| Crystal | Space group | Method | Result |
|---|---|---|---|
| Na2Mg2RuH8 | Pbam | DFT-r2SCAN | electrons per atom (filled shells, Ru 4d) 7.8; band centre from the valence band top (filled shells, Ru 4d) -1.34 eV; electrons per atom (filled shells, H 1s) 1.4; band centre from the valence band top (filled shells, H 1s) -3.03 eV |
| triclinic Bi₂CuF₁₁ | P-1, #2 | r2SCAN+U | formation energy -1.99 eV per atom |
| hexagonal LaZrZn₄ | P6/mmm, #191 | DFT-r2SCAN | states at the Fermi level per eV per atom of its element (La 5d) 1.13; states at the Fermi level per eV per atom of its element (La 4f) 0.088; states at the Fermi level per eV per atom of its element (Zr 4d) 1.16; states at the Fermi level per eV per atom of its element (Zn 3d) 0.015 |
| tetragonal Sc₂Ni₉Zn | P4/mmm, #123 | r2SCAN+SOC | magnetic anisotropy constant 0.10 MJ/m³; magnetic anisotropy energy 0.010 meV per magnetic atom; magnetic anisotropy field 1.2 T; magnetic hardness parameter 1.65; bound on the energy product 9 kJ/m³; spin magnetisation 0.22 T |